Computed values

Q: What does PBE give for orthorhombic barium strontium zirconium oxide (BaSrZr2O6) (space group Amm2)?
A: The mean electron mass is 0.53 electron masses.

Q: What does r2SCAN give for cubic K3PCl6 (space group Fm-3m)?
A: The mean electron mass is 0.67 electron masses.

Task: estimate the PBE result for orthorhombic MgCdGe2O6 (space group Pmn21).
Answer: mean electron mass 0.26 electron masses

Q: What does WC give for rhombohedral LuScO3 (lutetium scandium oxide) (space group R3m) (constrained to the InScO3 lattice)?
A: The mean electron mass is 0.86 electron masses.